Nb2TiMoN4 (P-3m1), 1 + 1 superlattice by PBE => density 7.669 g/cm^3, nearest-neighbor distance averaged over all atoms 2.184 Å, a-axis lattice constant 2.913 Å, lattice parameter c 11.36 Å, mean interatomic distance between molybdenum and its 6 nearest neighbouring atoms 2.190 Å, mean interatomic distance between titanium and its 6 nearest neighbouring atoms 2.151 Å
orthorhombic Ga$_2$NAs (No. 31) by PBEsol => density 5.826 g/cm^3, nearest-neighbor distance averaged over all atoms 2.082 Å, a-axis lattice constant 3.532 Å, b 6.359 Å, lattice parameter c 5.796 Å, mean interatomic distance between arsenic and its 4 nearest neighbouring atoms 2.395 Å
orthorhombic Au$_3$Pd$_3$Ir$_4$ (No. 59), m/n superlattice, m = 2, n = 2 by PBE (remark: doubtful: it includes the strain energy of another functional's geometry) => E$_f$ 0.3 eV atom⁻¹
HfTiN (P-421m), 2 + 2 superlattice by SevenNet-l3i5 (machine-learned potential) => average volume per atom 14 Å3/atom